{"compound": "ScZr₂Rh₄Zn", "space_group": "R-3m", "system": "Hg_Zn center, 1/4 substitution", "method": "N12", "density of states within about 0.4 eV of the Fermi level [states/eV per atom]": 0.592}
{"compound": "CaMnNiP₂", "space_group": "I-4m2", "system": "neutral V_Mn center, 25 atoms per supercell, pure elements as reference", "method": "OFR2", "remark": "doubtful: it includes the strain energy of another functional's geometry", "formation energy [eV]": 0.4}
{"compound": "ZrTiAs", "space_group": "I4/mmm", "method": "HSEsol", "volume [Å³/atom]": 17}
{"compound": "4H-SnS2", "space_group": "P63mc", "system": "Cu substituting for Sn, 1 in 8", "method": "r2SCAN+D3(BJ)", "lattice constant a [Å]": 3.630, "lattice constant c [Å]": 11.76, "mean distance from the doped site to its 6 nearest neighbours [Å]": 2.419, "change in volume per atom [%]": -2.912}
{"compound": "AgRhGeS4", "space_group": "Imma", "system": "neutral S-on-Ge antisite, 28-atom cell, from the pure elements", "method": "r2SCAN+rVV10", "formation energy [eV]": 2.8}
{"compound": "YScPt", "space_group": "P31m", "system": "Hf substituting for Y, 1 in 9", "method": "OFR2", "density of states within about 0.4 eV of the Fermi level [states/eV per atom]": 0.935}
{"compound": "Sr₂CaPd₃Sb₄", "space_group": "C222", "system": "In_Pd center (8-fold site), 1/9 substitution", "method": "HISS", "density of states within about 0.4 eV of the Fermi level [states/eV per atom]": 0.304}
{"compound": "Y₁₂Ni₆Sn", "space_group": "Im-3", "system": "neutral Sn_Ni center, 38 atoms per supercell, pure elements as reference", "method": "DFT-LDA", "remark": "doubtful: it includes the strain energy of another functional's geometry", "formation energy [eV]": -0.5}
{"compound": "Ir3S8", "space_group": "R-3", "system": "Cl substituting for S (4-fold site), 1 in 24", "method": "optB88-vdW", "density of states within about 0.4 eV of the Fermi level [states/eV per atom]": 0.229}
{"compound": "CaTiSb2", "space_group": "R-3m", "method": "BEEF-vdW", "density of states within about 0.4 eV of the Fermi level [states/eV per atom]": 0.499}
{"compound": "ZrSn₃S₇Te", "space_group": "P3m1", "system": "neutral V_S center (site 3 of 7), 36 atoms per supercell, pure elements as reference", "method": "HSE06+D3(BJ)", "remark": "doubtful: it includes the strain energy of another functional's geometry", "formation energy [eV]": 1.9}
{"compound": "SrRuNiSi₂", "space_group": "I-4m2", "system": "(100) surface, t_film = 8.0 Å", "method": "HISS+SOC", "remark": "doubtful: it includes the strain energy of another functional's geometry", "surface energy [J/m2]": 1.4}
{"compound": "TaSn₂S₄Se₂", "system": "Cl_S center (next to 3 Sn) in a sheet, 1/12 substitution", "method": "r2SCAN meta-GGA", "substitution energy [eV]": -0.5}
{"compound": "Nb₄Mn₄Ni₄AlGa₃", "space_group": "P-43m", "method": "PET-OMat-S (machine-learned potential)", "volume [Å³/atom]": 14}
{"compound": "GdRu₂B₂", "space_group": "Fddd", "method": "HSEsol", "net magnetic moment [μB/atom]": 1.4}
{"compound": "Mo₂Rh₂Pt₅", "space_group": "C2/m", "system": "(100) surface, t_film = 8.2 Å", "method": "TASK", "work function [eV]": 4.6}